formula & space group & system & theory & minimum distance between the two titanium atoms [Å] \\
\hline
TiV13Co2 & Imma & middle pair & r2SCAN & 4.078 \\
Sc$_{11}$Ti$_2$Cu$_{13}$O$_{26}$ & P-1 & two solute atoms near each other & r2SCAN & 3.151 \\
TiGa$_6$AlAs$_8$ & P1 & middle impurity pair & r2SCAN & 4.264 \\
ordered Hf$_{1.75}$Ti$_{0.25}$Ir & Imma & middle impurity pair & r2SCAN & 4.383 \\
Sc$_8$TiC$_6$ & P1 & two solute atoms near each other & PBEsol & 2.956 \\